Crystal & Symmetry & System & Functional & Remark & Result \\
\hline
Bi3O4At & #123 & - & r²SCAN+rVV10 & - & median ħω of optical transitions 5.344 eV \\
MgC2 & #136 & (001) plane strained biaxially by +1.6% & MGGAC & - & median ħω of optical transitions 7.657 eV \\
NaGaTe2 & #115 & - & DFT-r2SCAN & - & median ħω of optical transitions 4.662 eV \\
ordered ZnSe0.125Te0.875 & #25 & under +3.6% shear between [100] and [001] & BEEF-vdW & - & median ħω of optical transitions 4.457 eV \\
LaHfSbO6 & #149 & (11-20) plane strained biaxially by -1% & MS1 & - & median ħω of optical transitions 9.206 eV; strain energy per atom 2.036 meV per atom; mean in-plane normal stress in the tension-positive convention -2.005 GPa \\
beta-WSi2 & - & - & SCAN & - & median ħω of optical transitions 3.505 eV \\
CaPO3 & #148 & - & Hartree-Fock & - & median ħω of optical transitions 17.19 eV \\
PbS & #63 & - & HSE06+BSE & - & median ħω of optical transitions 3.222 eV \\
ordered Al0.875In0.125N & #164 & - & DFT-r2SCAN & - & median ħω of optical transitions 9.438 eV \\
cubic antiperovskite Ca3GeO & #221 & (001) plane strained biaxially by +3% & mTASK & doubtful & median ħω of optical transitions 3.928 eV \\
Hg2ZnSeTe2 & #156 & at p = 6 GPa & TASK & - & median ħω of optical transitions 4.308 eV \\
Ac2HfN2Se2 & #139 & lattice fixed to that of Ac2HfN2S2 & DFT-PBEsol & - & median ħω of optical transitions 5.100 eV \\
Ruddlesden-Popper Ba2ZrO4 & #139 & uniaxially strained by +3% along [001], zero transverse strain & DFT-PBEsol & - & median ħω of optical transitions 7.849 eV; strain energy per atom 7.966 meV per atom; stress along the uniaxial loading direction (positive for tension) 5.149 GPa \\
Ga2Al2NAs3 & #115 & (001) plane strained biaxially by +0.75% & DFT-r2SCAN & - & median ħω of optical transitions 4.839 eV; strain energy per atom 0.979 meV per atom; mean in-plane normal stress in the tension-positive convention 1.057 GPa \\
Na2ZnSiSe4 & #121 & lattice fixed to that of Na2CdSiSe4 & DFT-r2SCAN & - & median ħω of optical transitions 5.913 eV \\
InB3N2P2 & #25 & +3% biaxial strain in (010), no Poisson relaxation & rev-vdW-DF2 & - & median ħω of optical transitions 1.885 eV; strain energy per atom 40.03 meV per atom; mean in-plane normal stress in the tension-positive convention 14.19 GPa \\
BaAgAlF6 & P312 & at 6 GPa & DFT-r2SCAN & - & median ħω of optical transitions 14.91 eV \\
NaScTe2 & #166 & - & DFT (LDA) & - & median ħω of optical transitions 3.226 eV \\
CaSnO3 & #148 & under +2.25% shear between [1-100] and [11-20] & BEEF-vdW & - & median ħω of optical transitions 8.767 eV \\
InWN3 & Pmc21 & +3% biaxial strain in the (001) plane, other dimensions held & HSE06+BSE & - & median ħω of optical transitions 4.306 eV \\
Cs2CdAsH & #11 & - & DFT-r2SCAN & - & median ħω of optical transitions 3.851 eV \\
K2PbSnGeS4 & #8 & lattice fixed to that of K2PbSnGeSe4 & DFT-r2SCAN & - & median ħω of optical transitions 4.330 eV \\
RbNaPo & #129 & - & Hartree-Fock & - & median ħω of optical transitions 10.39 eV \\
CdGeMg2O4 & Pmm2 & - & HSE06+BSE & - & median ħω of optical transitions 4.175 eV \\
HfO3 & Cmcm & +1% biaxial strain in the (010) plane, other dimensions held & rev-vdW-DF2 & - & median ħω of optical transitions 9.036 eV; strain energy per atom 2.100 meV per atom; mean in-plane normal stress in the tension-positive convention 3.360 GPa \\
AgGaSe2 & #84 & lattice fixed to that of AuGaSe2 & DFT-r2SCAN & - & median ħω of optical transitions 5.809 eV \\
RhAsS & #31 & lattice fixed to that of CoAsS & HSE06+BSE & - & median ħω of optical transitions 4.137 eV \\
AlSCl & R3m & -0.8% uniaxial strain along [11-20] & rev-vdW-DF2 & - & median ħω of optical transitions 7.593 eV; strain energy per atom 0.407 meV per atom; stress along the uniaxial loading direction (positive for tension) -0.652 GPa \\
Li7TaO6 & #146 & - & DFT-r2SCAN & - & median ħω of optical transitions 9.728 eV \\
CrSi2 & Fddd & +3.38% shear strain between [010] and [100] & TASK & - & median ħω of optical transitions 3.004 eV \\
In4Al2NAs5 & #156 & - & TASK & doubtful: so small a gap may close between the k-points & median ħω of optical transitions 4.735 eV \\
IrAsTe & #29 & uniaxial strain ∥ [010]: -0.75% & r²SCANh & - & median ħω of optical transitions 4.418 eV \\